Simulation summary

CH3C(CH)O* on Al-terminated NiAl(100)
functional: rev-vdW-DF2
Bader net charge Q_ads: -1.65 e
work function change upon adsorption at one adsorbate per 1.0 nm²: -0.51 eV
highest harmonic wavenumber of the adsorbate: 3055 1/cm

CH2* on Al-terminated Ni2Al3(10-11)
functional: rev-vdW-DF2
Bader net charge Q_ads: -1.36 e
work function change upon adsorption at one adsorbate per 1.21 nm²: 0.18 eV
highest harmonic wavenumber of the adsorbate: 2989 1/cm

HF adsorbed on the Ru/Si-terminated (110) facet of RuSi with CsCl-type structure at an F precoverage of 15.4 per nm², A = 0.97 nm²
functional: rev-vdW-DF2
remark: the surface itself rearranges; the layer rearranges into a lower form than its reference; an adsorbed state may be short-lived; the layer has a lower arrangement that the search missed; the search may have missed a lower arrangement of the layer; may include a further rebuilding of the surface; the layer is metastable
Bader net charge Q_ads: 0.00 e
Δφ on adsorption: 0.26 eV
highest harmonic wavenumber of the adsorbate: 3858 1/cm

CH2OH* on O-precovered Ru(10-15), 8.9 O nm⁻², A = 1.35 nm²
functional: rev-vdW-DF2
remark: the search may have missed a lower arrangement of the layer
Bader net charge Q_ads: 0.06 e
Δφ on adsorption: -0.25 eV
highest harmonic wavenumber of the adsorbate: 3371 1/cm

CH on Al-terminated ZrAl3(110) with the ZrAl₃-type (D0₂₃) structure
functional: rev-vdW-DF2
Bader net charge Q_ads: -1.95 e
work function change upon adsorption at one adsorbate per 1.47 nm²: 0.00 eV
highest harmonic wavenumber of the adsorbate: 2910 1/cm

N adatom on Si-precovered tetragonal WSi2(112) (Si termination plus 14.5 Si adatoms/nm²), A = 1.24 nm²
functional: rev-vdW-DF2
remark: the search may have missed a lower arrangement of the layer
Bader net charge Q_ads: -2.24 e
Δφ on adsorption: -0.10 eV
highest harmonic wavenumber of the adsorbate: 719 1/cm

SiMe3(OMe) adsorbed on bare monoclinic HfO2(-111), undissociated, 0.76 molecules/nm²
functional: r²SCAN+rVV10
sum of the net atomic Bader charges over the adsorbate: 0.04 e
adsorption-induced change in vacuum level, ΔE_vac: -0.94 eV

Co(CO)3(NO) adsorbed on Al/Co-terminated CoAl(110) precovered with 3.3 C2H5 per nm², 0.91 nm² cell
functional: rev-vdW-DF2
Bader net charge Q_ads: -2.24 e
Δφ on adsorption: 0.91 eV
highest harmonic wavenumber of the adsorbate: 2015 1/cm

Hf(HN(CH3)2)(N(CH3)2)(NH2) adsorbed on Hf/N-terminated HfN(100)
functional: rev-vdW-DF2
Bader net charge Q_ads: -0.22 e
work function change upon adsorption at one adsorbate per 1.03 nm²: -1.00 eV
highest harmonic wavenumber of the adsorbate: 3372 1/cm

SiH3SiHSiH3/PtSi(011) (b < a < c setting, Si-terminated) with 15.8 Si/nm² preadsorbed, A = 1.58 nm²
functional: rev-vdW-DF2
remark: the surface itself rearranges; the layer rearranges into a lower form than its reference; the search may have missed a lower arrangement of the layer
Bader net charge Q_ads: 0.10 e
Δφ on adsorption: -0.04 eV
highest harmonic wavenumber of the adsorbate: 2161 1/cm

EtOH adsorbed on Cu(100), with half a layer of Cl in fourfold hollows (c(2×2)), undissociated, 0.99 molecules/nm²
functional: r²SCAN+rVV10
sum of the net atomic Bader charges over the adsorbate: 0.00 e
ΔΦ: -0.28 eV

Mo(CO)6 adsorbed on fluorinated bixbyite Y2O3(111), with 3.1 bridging F per nm², coverage 0.52 per nm², intact
functional: r²SCAN+rVV10
remark: a bond of the surface opens
sum of the net atomic Bader charges over the adsorbate: -0.39 e
adsorption-induced change in vacuum level, ΔE_vac: 0.58 eV

CH3CHCHC adsorbed on Co/Si-terminated CoSi2(110)
functional: rev-vdW-DF2
Bader net charge Q_ads: -1.54 e
work function change upon adsorption at one adsorbate per 1.21 nm²: -0.54 eV
highest harmonic wavenumber of the adsorbate: 3020 1/cm

SiMe2(NMe2)2 adsorbed on bare GaAs(110), undissociated, 0.74 molecules/nm²
functional: r²SCAN+rVV10
sum of the net atomic Bader charges over the adsorbate: 0.06 e
adsorption-induced change in vacuum level, ΔE_vac: -1.05 eV

O2/GaSb(110), clean surface, undissociated, 0.63 molecules/nm²
functional: r²SCAN+rVV10
remark: a bond of the surface opens
sum of the net atomic Bader charges over the adsorbate: -1.46 e
adsorption-induced change in vacuum level, ΔE_vac: -0.05 eV
absolute value of the Hirshfeld magnetic moment on the adsorbate: 0.00 μ_B

CHOH(ads) on Rh(111) at a preadsorbed hfac coverage of 1.3 nm⁻², 1.57 nm² cell, hfac: hexafluoroacetylacetonate
functional: rev-vdW-DF2
Bader net charge Q_ads: -0.09 e
Δφ on adsorption: -0.17 eV
highest harmonic wavenumber of the adsorbate: 3237 1/cm